Computed values

1. corundum-type Ga2O3, point defect Fe_Ga, orientation-averaged, defect charge +2, spin moment 3 μ_B, concentration 1·10²⁰ cm⁻³, neglecting scattering by free electrons and holes: HSE06 (partly with r2SCAN force constants) + T-matrix and Boltzmann transport (remark: the same calculation in r2SCAN missed its lab check on dopants that give free carriers; leaves out scattering by the defect's spin or reorientation) lattice thermal conductivity at 300 K with defect scattering from the mass difference only 14.6 W m-1 K-1
2. reaction Ru(CH2CHCHCH2)(PhEt)* → Ru(cyclo[C(CH2CH2)CHCHCHCHCH])(CH2CHCHCH2)* + H* on Ru(10-15) precovered with 5.9 O per nm², 1.69 nm² cell, PhEt: ethylbenzene: r2SCAN+rVV10//rev-vdW-DF2 (remark: the same calculation in rev-vdW-DF2 missed its lab check on clean surfaces' barriers; the layer rearranges into a higher form than its reference, and a lower one may exist; the search may have missed a lower arrangement of the layer; it binds differently on the clean surface) TS energy shift, covered minus clean surface, gas-referenced 1.67 eV
3. Hf–Tl pair (neutral atoms, isolated), lowest state identified, atoms colliding head-on, vs. initial relative kinetic energy: scalar-relativistic ωB97M-V (remark: not checked against measurements; lacks spin-orbit coupling, which matters here) internuclear separation at closest approach for E = 1 eV 2.249 Å, internuclear separation at closest approach for E = 3 eV 2.093 Å, internuclear separation at closest approach for E = 10 eV 1.846 Å, internuclear separation at closest approach for E = 30 eV 1.579 Å, internuclear separation at closest approach for E = 100 eV 1.274 Å
4. amorphous Ga-Zn oxide (Ga:Zn = 1:2), O atom (bonded to 1 Ga and 3 Zn; 3.06 Å from the defect) at interstitial H (charge -1; as H on metal; nearest metals Zn at 1.6 Å, Ga at 2.9 Å, Zn at 3.0 Å, Zn at 3.2 Å and Ga at 3.4 Å): LAK on r2SCAN geometries (remark: such values missed their lab check; a learned potential made the glass; usually not the lowest form at this charge) ¹⁷O QCC (C_Q) 1.49 MHz
5. the gas-phase protolysis Ta(NH2)F4 + NH3 → Ta(NH2)2F3 + HF: collision-limit rate theory on r2SCAN-D4//ωB97X-D3(BJ) (remark: the same calculation in ωB97M-V missed its lab check on rates; no saddle was found, and the real rate may be far lower) base-10 logarithm of an upper limit to the limiting high-pressure rate constant k_∞ in cm³ molecule⁻¹ s⁻¹ at 100 °C -21.1, base-10 logarithm of an upper limit to the limiting high-pressure rate constant k_∞ in cm³ molecule⁻¹ s⁻¹ at 200 °C -18.6, base-10 logarithm of an upper limit to the limiting high-pressure rate constant k_∞ in cm³ molecule⁻¹ s⁻¹ at 300 °C -16.9, base-10 logarithm of an upper limit to the limiting high-pressure rate constant k_∞ in cm³ molecule⁻¹ s⁻¹ at 400 °C -15.7
6. monoclinic HfO2 in P21/c, S on O's site next to Ti on Hf's site, in its lowest form at each charge: DD-r2SCAN (remark: its two charges lie on unlike sites or axes; not checked against measurements) (-/2-) CTL above the VBM 5.64 eV, shift per unit pressure of the (-1/-2) defect level measured from the valence band edge, E_T − E_V -5 meV/GPa, pressure coefficient of the (-1/-2) transition level relative to the conduction band, as depth below the CBM 13 meV/GPa
7. (101)-oriented alpha-cristobalite SiO2 with 4.9 Q3 Si-OH surface sites per nm², band of the antisymmetric Mo-Cl stretch of Cl bonded to Mo (one mode per cell) at the reacting site after the step O-MoCl4* + AlMe3 → O-MoMeCl3* + AlMe2Cl (earlier: MoCl5 binds at O-H and loses Cl as HCl), simulation cell of 1.6 nm²: r2SCAN+rVV10 (remark: the product may have lower forms) d_avg of the bonds involved in the stretching mode 2.292 Å, interatomic force constant along the bond axis, from the Cartesian Hessian 11.2 eV/Å²
8. pristine GaAs(110) surface with +1.5% strain applied in the surface plane, reaction PH3(g) → PH2* + H* (dissociative adsorption; PH2 goes to the Ga atom and H to the As atom) at two bonded surface atoms (bare Ga and bare As), surface supercell of 1.39 nm²: RPBE//r2SCAN+rVV10 (remark: r2SCAN+rVV10 missed its lab check on barriers) activation energy from the adsorbed state 1.30 eV, TS energy vs. separated reactants 1.10 eV, reverse reaction barrier 1.11 eV
9. fourth transition state in the aqueous cleavage of the Si-O bond of SiF3-OSiH3 (a cluster model of SiO2) by acetic acid, 3 further explicit waters, etchant at 1 mol/L, associative path; at this point: Si-O breaks: ωB97M-V/SMD//B3LYP-D4 WBI(Si–O_leaving) 0.07, IAO net charge q(Si) of the central atom 2.01 e, leaving-oxygen IAO charge -0.91 e
10. initially bare ZrN(100), after adsorbing 9.5 Cl per nm², reaction 1/2 Cl2(g) → Cl(surface), 0.84 nm² cell: RPBE//r2SCAN+rVV10 (remark: not checked against measurements) ΔE_r averaged over coverage from 0 to this value -2.16 eV, average reaction energy from 7.2 per nm² to this coverage -1.59 eV
11. wurtzite AlN, (Mg_Al–B_Al) defect complex, charge 0, spin 1/2, about Cs symmetry, nucleus: N with 1 B at 1.47 Å, 2 Al at 1.90 to 1.91 Å and 1 Mg at 2.12 Å, 3.26 Å from the atom with the most spin: hybrid DFT (HSE06) a_iso(¹⁴N) 2.01 MHz, ¹⁴N dipolar HFCC A_dip (A∥ = A_iso + 2A_dip) 1.38 MHz, integrated spin magnetization in the atom's Voronoi volume 0.024 electrons, spin-up minus spin-down s occupation in the atom's PAW sphere 0.001 electrons, atomic p spin population ρ_p (PAW sphere) 0.017 electrons
12. dissociation of adsorbed Si2Cl6 into SiCl2SiCl3* and Cl* on Si-terminated CoSi2(111) bearing 3.6 CO per nm², A = 1.12 nm²: harmonic transition-state theory on optB88-vdW//rev-vdW-DF2 (remark: the same calculation in rev-vdW-DF2 missed its lab check on clean surfaces' barriers; may be too fast, as any rise to the separated fragments isn't counted) log10 k_fwd (s⁻¹) at 200 °C -0.9, log10 k_fwd (s⁻¹) at 300 °C 1.5, log10 k_fwd (s⁻¹) at 400 °C 3.2, log10 γ (reaction probability per gas-phase collision with the surface, no blocking by the layer, 300 °C) -8.6
13. Ge-H bond oxidation by H2O2 with HF in aqueous solution, GeH(SiH3)2-H cluster model of SiGe, 3 extra explicit H2O, preassociated etchant at 1 mol/L, concerted oxidation: ωB97M-V/SMD//B3LYP-D4 (remark: this method missed its lab check; probably too high, as this functional overestimates saddles with a long O-O bond) Gibbs free energy of activation from the separated reactants, Ge–O and H–O forming, Ge–H and O–O breaking, H transferred, T = 25 °C 148.4 kJ mol⁻¹
14. the gas-phase reaction MoH2Cp2 + cyclo[NHSiH2NHSiH2] → MoH(cyclo[NSiH2NHSiH2])Cp2 + H2, second reactant: a molecular model of a silazane ring of two Si; surface modeled: silicon nitride: transition-state theory with Eckart tunneling on PBE0-D3(BJ)//ωB97X-D3(BJ) (remark: not checked against measurements; a structure keeps a stray imaginary mode) log10 k at 100 °C (high-pressure limit, k in cm³ molecule⁻¹ s⁻¹) -45.7, log10 k at 200 °C (high-pressure limit, k in cm³ molecule⁻¹ s⁻¹) -39.2, log10 k at 300 °C (high-pressure limit, k in cm³ molecule⁻¹ s⁻¹) -35.0, log10 k at 400 °C (high-pressure limit, k in cm³ molecule⁻¹ s⁻¹) -32.0
15. short-circuited Ru(0001)/Hf0.5Zr0.5O2(111)/Ru(0001) capacitor with a polar Pca2_1 film, 6 cation planes thick, ordered alloy, hcp Ru strained to fit the film, abrupt single-domain model, polarization counted from cubic fluorite, with Ge in place of all the outermost cations at its top interface, at the top electrode: r2SCAN+rVV10 (remark: this method missed its lab check; includes any change in the interface's bonding) Δφ_Bn on switching P from pointing toward the electrode to pointing away from it 0.20 eV, effective screening length λ_eff 0.029 Å
16. TiN(111) with Ti termination, clean, etch step CHF3(g) → CHF2 (on 3 Ti) + F (on 3 Ti) (CHF3 breaking its C-F bond), cell area 0.93 nm²: rev-vdW-DF2//r2SCAN+rVV10 (remark: not checked against measurements; its electronic state is in doubt; r2SCAN+rVV10's magnetism here may be an artefact) activation energy from the adsorbed state 0.37 eV, E_TS relative to the separated reactants 0.21 eV, E_a,rev 3.75 eV, E_a,overall (largest rise from any state to a later one) 0.37 eV